First-principles data

crystal, system, theory, result
first intermediate in the aqueous cleavage of the Si-Ge bond of SiH(GeH3)(OH)-GeH3 (a cluster model of SiGe) by F⁻, "3 further explicit waters, etchant at 1 mol/L, associative path; at this point: adduct", ωB97M-V/SMD//B3LYP-D4, "WBI(Si–Ge_leaving) 0.90; intrinsic atomic orbital partial charge on the central silicon atom 0.99 e; IAO-derived partial atomic charge on the Ge being displaced 0.12 e; WBI(Si–F, new bond) 0.37"
first transition state in the aqueous oxidation of the Si-Ge bond of SiH2F-GeH3 (a cluster model of SiGe) by H2O2, "3 further explicit waters, etchant at 1 mol/L, multistep oxidation; at this point: Si-O forms and 2 H transfers", ωB97M-V/SMD//B3LYP-D4, WBI(Si–Ge_leaving) 0.90; intrinsic atomic orbital partial charge on the central silicon atom 0.97 e; IAO-derived partial atomic charge on the Ge being displaced 0.14 e; Wiberg bond order (WBO) of the forming silicon–oxygen bond 0.42
the first transition state in the aqueous cleavage of the Si-Ge bond of SiH2(GeH3)-GeH3 (a cluster model of SiGe) by HF2⁻ with NH4⁺, "3 further explicit waters, etchant at 1 mol/L, its parts already together, associative path; at this point: Si-F forms and 2 H transfers", ωB97M-V/SMD//B3LYP-D4, WBI(Si–Ge_leaving) 0.98; intrinsic atomic orbital partial charge on the central silicon atom 0.48 e; IAO-derived partial atomic charge on the Ge being displaced 0.20 e; Wiberg bond order (WBO) of the forming silicon–fluorine bond 0.18
transition state in the aqueous oxidation of the Si-Ge bond of SiH2(GeH3)-GeH3 (a cluster model of SiGe) by peracetic acid with HF, "3 further explicit waters, etchant at 1 mol/L, its parts already together, one-step oxidation; at this point: Si-O forms, Ge-O forms, Si-Ge breaks, O-O breaks and 2 H transfers", ωB97M-V/SMD//B3LYP-D4, WBI(Si–Ge_leaving) 0.76; intrinsic atomic orbital partial charge on the central silicon atom 0.53 e; IAO-derived partial atomic charge on the Ge being displaced 0.18 e; Wiberg bond order (WBO) of the forming silicon–oxygen bond 0.40
second intermediate in the aqueous cleavage of the Si-Ge bond of SiH(SiH3)2-GeH3 (a cluster model of SiGe) by F⁻, "3 further explicit waters, etchant at 1 mol/L, associative path; at this point: with the bond broken and a new group on the center", ωB97M-V/SMD//B3LYP-D4, "WBI(Si–Ge_leaving) 0.08; intrinsic atomic orbital partial charge on the central silicon atom 0.65 e; IAO-derived partial atomic charge on the Ge being displaced -0.29 e; WBI(Si–F, new bond) 0.51"
the first intermediate in the aqueous cleavage of the Si-Ge bond of SiH2(OH)-Ge(SiH3)3 (a cluster model of SiGe) by HF2⁻, "3 further explicit waters, etchant at 1 mol/L, associative path; at this point: adduct", ωB97M-V/SMD//B3LYP-D4, "WBI(Si–Ge_leaving) 0.88; intrinsic atomic orbital partial charge on the central silicon atom 0.99 e; IAO-derived partial atomic charge on the Ge being displaced -0.34 e; WBI(Si–F, new bond) 0.38"
second transition state in the aqueous oxidation of the Si-Ge bond of SiH(GeH3)(SiH3)-GeH3 (a cluster model of SiGe) by HO2⁻, "3 further explicit waters, etchant at 1 mol/L, multistep oxidation; at this point: Ge-O forms, Si-Ge breaks and O-O breaks", ωB97M-V/SMD//B3LYP-D4, WBI(Si–Ge_leaving) 0.59; intrinsic atomic orbital partial charge on the central silicon atom 0.50 e; IAO-derived partial atomic charge on the Ge being displaced 0.06 e
"first TS of the aqueous SiH(GeH3)(OH)-GeH3 + HF reaction (Si-Ge bond breaking, cluster model of SiGe)", "3 further explicit waters, etchant at 1 mol/L, associative path; at this point: Si-F forms and 2 H transfers", ωB97M-V/SMD//B3LYP-D4, WBI(Si–Ge_leaving) 0.93; intrinsic atomic orbital partial charge on the central silicon atom 0.81 e; IAO-derived partial atomic charge on the Ge being displaced 0.16 e; Wiberg bond order (WBO) of the forming silicon–fluorine bond 0.28